compound  symmetry  functional  result
In₄Ni₄Sr₃  I4̄3m  DFT (r2SCAN)  density 6.41 g/cm³; energy above competing phases 43 meV/atom; cohesive energy 3.39 eV/atom; states at Fermi level 0.57 per eV per atom
Ba2YFe3O8  P4/mmm  DFT (r2SCAN)  density 6.07 g/cm³; energy above competing phases 10 meV/atom; cohesive energy 5.73 eV/atom